Calculated properties

Al3Ti in I4/mmm, randomly placed interstitial O atoms, D022 structure, 6.2 per 100 lattice sites | r²SCAN on PBEsol geometries | Fermi-level DOS per atom: 0.42 states/(eV atom)
CoSi2 in Fm-3m, free-standing 3.07 nm thick (111) film, 30 atomic layers, both faces Si-terminated and cut 0.77 Å above the next Co layer, with 8.2 F atoms/nm² adsorbed in an ordered layer on the top face | RPBE on rescaled r²SCAN geometries | N(EF) per atom of the conductor: 0.386 states/(eV atom)
Rh in Fm-3m, unsupported (111) film with a thickness of 1.1 nm, made, 5 atomic layers, with 8 F atoms/nm² adsorbed in an ordered layer on the top face | RPBE on rescaled r²SCAN geometries | N(EF) per atom of the conductor: 1.54 states/(eV atom)
NiSi2 in Fm-3m, randomly placed P atoms on Si sites, 2.9 per 100 lattice sites, or 4% of the Si sites | GGA-PBEsol | Fermi-level DOS per atom: 0.31 states/(eV atom)
NTa2 in P-3m1, carbon atoms randomly occupying nitrogen lattice sites, 12.1 per 100 lattice sites, or 36% of the N sites | GGA-PBEsol | Fermi-level DOS per atom: 0.36 states/(eV atom)
RhSi in P213, antisite disorder, long-range order parameter 0.75, where 1 is ordered and 0 random | LDA on PBEsol geometries (remark: the lattice partly rebuilt itself on relaxing; not fully relaxed) | Fermi-level DOS per atom: 0.33 states/(eV atom) | E − E_perfect per atom: 0.197 eV/atom
Cu in Fm-3m, free-standing 1.27 nm diameter [111] nanowire, 69 atoms per repeat | RPBE on rescaled r²SCAN geometries | Fermi-level DOS per atom: 0.442 states/(eV atom)
AlCo in Pm-3m, unsupported (100) film with a thickness of 0.42 nm, made, 3 atomic layers, both faces Al-terminated | RPBE on rescaled PBEsol geometries | Fermi-level DOS per atom: 0.667 states/(eV atom)
Al in Fm-3m, isolated [110] nanowire with a diameter of 1.98 nm, made, 55 atoms per repeat | RPBE on rescaled r²SCAN geometries | Fermi-level DOS per atom: 0.490 states/(eV atom)
AlRu in Pm-3m, unsupported (100) film with a thickness of 0.75 nm, made, 5 atomic layers, both faces Al-terminated, with 5.6 H atoms/nm² adsorbed in an ordered layer on the top face | r2SCAN meta-GGA | N(EF) per atom of the conductor: 0.317 states/(eV atom)
AsTa in I41md, isolated [100] nanowire with a diameter of 0.8 nm, made, 10 atoms per repeat, as Ta5As5 | PBEsol + non-self-consistent spin-orbit coupling on rescaled r²SCAN geometries | Fermi-level DOS per atom: 0.158 states/(eV atom)
Mo2N in I41/amd, carbon atoms randomly occupying nitrogen lattice sites, 3.1 per 100 lattice sites, or 9% of the N sites | LDA on PBEsol geometries (remark: the perfect host distorts too; even the perfect host changes shape in PBEsol, so it may not keep this structure) | Fermi-level DOS per atom: 0.50 states/(eV atom)
Pt2Si in I4/mmm, silicon atoms randomly occupying platinum lattice sites, 6.1 per 100 lattice sites, or 9% of the Pt sites | GGA-PBEsol (remark: even the perfect host changes shape in PBEsol, so it may not keep this structure; many defects may have changed form on relaxing; a cell changed shape, which a film might not allow) | Fermi-level DOS per atom: 0.35 states/(eV atom)
Pd2Si in P-62m, chemical (antisite) disorder, long-range order parameter 0.90, where 1 is ordered and 0 random | LDA on PBEsol geometries (remark: a cell changed shape, which a film might not allow) | Fermi-level DOS per atom: 0.22 states/(eV atom) | E − E_perfect per atom: 0.075 eV/atom
W in Im-3m, free-standing 0.67 nm thick (110) film, 3 atomic layers, with 7 N atoms/nm² adsorbed in an ordered layer on the top face | PBEsol + non-self-consistent spin-orbit coupling on rescaled r²SCAN geometries | N(EF) per atom of the conductor: 0.647 states/(eV atom)
NTa in P-6m2, aluminum atoms randomly occupying tantalum lattice sites, 2.9 per 100 lattice sites, or 6% of the Ta sites | LDA on PBEsol geometries | Fermi-level DOS per atom: 0.25 states/(eV atom)
AlIr in Pm-3m, isolated [111] nanowire with a diameter of 1.33 nm, made, 54 atoms per repeat, as Al27Ir27 | RPBE on rescaled r²SCAN geometries (remark: functionals differ widely on its moments; its moments gain little, and may vanish with more k-points) | Fermi-level DOS per atom: 0.661 states/(eV atom)
Si2Ta in P6222, silicon atoms randomly occupying tantalum lattice sites, 12.2 per 100 lattice sites, or 37% of the Ta sites | LDA on PBEsol geometries (remark: the lattice partly rebuilt itself on relaxing) | Fermi-level DOS per atom: 0.32 states/(eV atom)
Ir in Fm-3m, unsupported (111) film with a thickness of 0.67 nm, made, 3 atomic layers, with 7.8 O atoms/nm² adsorbed in an ordered layer on the top face | PBEsol + non-self-consistent spin-orbit coupling on rescaled r²SCAN geometries (remark: functionals differ widely on its moments) | N(EF) per atom of the conductor: 1.36 states/(eV atom)
Ru in P63/mmc, free-standing 1.71 nm thick (0001) film, 8 atomic layers, with 7.9 H atoms/nm² adsorbed in an ordered layer on the top face | r2SCAN meta-GGA | N(EF) per atom of the conductor: 0.886 states/(eV atom)
Mo in Im-3m, unsupported (110) film with a thickness of 2.9 nm, made, 13 atomic layers, with 7.1 N atoms/nm² adsorbed in an ordered layer on the top face | RPBE on rescaled r²SCAN geometries | N(EF) per atom of the conductor: 0.643 states/(eV atom)
VSi2 in P6222, randomly placed Si atoms on V sites, 12.2 per 100 lattice sites, or 37% of the V sites | r²SCAN on PBEsol geometries (remark: the lattice partly rebuilt itself on relaxing; not fully relaxed) | Fermi-level DOS per atom: 0.40 states/(eV atom)
NTi in Fm-3m, randomly located nitrogen vacancy defects (V_N), 12.0 per 100 lattice sites, or 24% of the N sites | r²SCAN on PBEsol geometries | Fermi-level DOS per atom: 0.47 states/(eV atom)
NiSi in Pnma, isolated [001] nanowire with a diameter of 0.47 nm, made, 8 atoms per repeat, as Ni4Si4 | r2SCAN meta-GGA (remark: magnetic here, unlike the bulk, perhaps spuriously) | Fermi-level DOS per atom: 0.389 states/(eV atom)